Calculated properties

Ca2CoO2Br2 in Cmce, No. 64 was studied in r2SCAN+U+rVV10, where its density equals 4.30 g/cm3 and its E_hull (compound itself excluded from the hull) equals 8 meV atom⁻¹.
Within r2SCAN+rVV10, RhHgPb in P4/mbm, No. 127 (spin-restricted) is found to have a density of 13.36 g/cm3, a cohesive energy per atom of 3.32 eV/atom and an electronic DOS g(E_F) of 0.322 per eV per atom.
Hf3Ta2Pt3 in P63/mcm, No. 193 was studied in PBE, where its density equals 16.35 g/cm3, its E_hull (compound itself excluded from the hull) equals 72 meV atom⁻¹, its cohesive energy per atom equals 7.28 eV/atom and its electronic DOS g(E_F) equals 0.83 per eV per atom.
CrBO3 (chromium(III) borate) in C2/c, No. 15 was studied in PBE, where its density equals 4.20 g/cm3, its E_hull (compound itself excluded from the hull) equals 73 meV atom⁻¹ and its cohesive energy per atom equals 6.05 eV/atom.
TiTaTe4 in P2/c was studied in r2SCAN+rVV10, where its density equals 7.47 g/cm3, its E_hull (compound itself excluded from the hull) equals 20 meV atom⁻¹, its cohesive energy per atom equals 4.49 eV/atom and its electronic DOS g(E_F) equals 0.60 per eV per atom.
Cs4Sn3I2Br10 in C2/m, No. 12 was studied in r2SCAN, where its density equals 4.19 g/cm3, its E_hull (compound itself excluded from the hull) equals 20 meV atom⁻¹ and its cohesive energy per atom equals 2.82 eV/atom.
Within r2SCAN, Li2InAlS4 in Pc, No. 7 is found to have a density of 2.76 g/cm3, an E_hull (compound itself excluded from the hull) of -1 meV atom⁻¹ and a cohesive energy per atom of 3.93 eV/atom.
Within r2SCAN+rVV10, La2ZnO2Cl4 in P-4m2, No. 115 is found to have a density of 4.61 g/cm3 and a cohesive energy per atom of 5.17 eV/atom.
Within r2SCAN, MoMn3N in Pm-3m, No. 221 is found to have a density of 7.55 g/cm3, an E_hull (compound itself excluded from the hull) of 196 meV atom⁻¹, a cohesive energy per atom of 4.13 eV/atom and an electronic DOS g(E_F) of 0.49 per eV per atom.
Ir3Al3Si4 in Im-3m was studied in PBE, where its density equals 8.19 g/cm3, its cohesive energy per atom equals 5.69 eV/atom and its electronic DOS g(E_F) equals 0.36 per eV per atom.
Within r2SCAN+U, MnF4 (manganese tetrafluoride) in Pna21, No. 33 is found to have a density of 3.83 g/cm3 and an E_hull (compound itself excluded from the hull) of 6 meV atom⁻¹.
Within r2SCAN, half-Heusler ZrPtSn is found to have a density of 10.37 g/cm3 and an E_hull (compound itself excluded from the hull) of -266 meV atom⁻¹.
PaAl2 in I41/amd, No. 141 was studied in r2SCAN, where its density equals 8.07 g/cm3, its E_hull (compound itself excluded from the hull) equals 144 meV atom⁻¹, its cohesive energy per atom equals 4.72 eV/atom and its electronic DOS g(E_F) equals 0.96 per eV per atom.
Within r2SCAN, Ti2TcFe in Fm-3m, No. 225 is found to have a density of 7.43 g/cm3, an E_hull (compound itself excluded from the hull) of 7 meV atom⁻¹, a cohesive energy per atom of 5.45 eV/atom and an electronic DOS g(E_F) of 0.47 per eV per atom.
Mg2SiS4 in I-4, No. 82 was studied in r2SCAN+rVV10, where its density equals 2.22 g/cm3, its E_hull (compound itself excluded from the hull) equals 105 meV atom⁻¹ and its cohesive energy per atom equals 4.20 eV/atom.
Sr3BrCl2F3 in C2/m, No. 12 was studied in PBE, where its density equals 4.10 g/cm3, its E_hull (compound itself excluded from the hull) equals 5 meV atom⁻¹ and its cohesive energy per atom equals 4.59 eV/atom.